DFT results

crystal	space group	case	functional	remark	result
HfSSe	P3m1	-	PBE+D3(BJ)	-	atomic volume 22.9 A^3/atom
Sn<sub>2</sub>GeN<sub>4</sub>	I-42d, No. 122	-	MACE-MPA-0 (machine-learned potential)	doubtful: the cell and its end members may not have kept one structure	formation energy referenced to the I-43d phases of Sn<sub>3</sub>N<sub>4</sub> and Ge<sub>3</sub>N<sub>4</sub> -22.85 meV/atom
PbSiC2	P3m1	Al substituting for Si (site 2 of 3), 1 in 9	GGA-PBEsol	-	ΔE<sub>sub</sub> 0.17 eV
VSnSe<sub>3</sub>S	-	2D sheet	GGA-PBEsol	doubtful: the cell and its end members may not have kept one structure	enthalpy of mixing from the two-dimensional end members VSnSe<sub>4</sub> and VSnS<sub>4</sub> of the same structure type -5.370 meV/atom
WMo<sub>3</sub>S<sub>4</sub>Te<sub>4</sub>	P3m1, No. 156	neutral V<sub>Te</sub> (site 3 of 4), 36 atoms/cell	rVV10	doubtful	calculated energy gap between occupied and unoccupied states 0.000 eV
MgAl	Fd-3m, No. 227	-	MEAM (force field)	-	atomic volume 19.9 A^3/atom
β-ThNi<sub>2</sub>P<sub>2</sub> (100)	-	10.2 Å thick	MACE-MPA-0 (machine-learned potential)	-	surface energy σ 1.16 J/m²
IGZO	R3m, No. 160	Ge<sub>Ga</sub>, substituted fraction x = 1/4	GGA-PBEsol	-	ΔE<sub>sub</sub> 1.54 eV
α-titanium (0001)	-	11.5 Å thick	r²SCAN	-	DOS near E<sub>F</sub> (about ±0.2 eV) 1.286 states/eV per atom
InGaO<sub>3</sub> (0001)	R-3, No. 148	18.8 Å thick	GGA-PBEsol	-	electron affinity 4.58 eV
3C-silicon carbide	F-43m, No. 216	N<sub>C</sub>, substituted fraction x = 1/27	MACE-MPA-0 (machine-learned potential)	-	ΔE<sub>sub</sub> -1.08 eV
Sn<sub>2</sub>Si<sub>2</sub>SO<sub>7</sub>	Cm, No. 8	-	r²SCAN	-	directional harmonic mean hole mass ⟨1/m<sub>h</sub>*⟩⁻¹ 1.117 m_0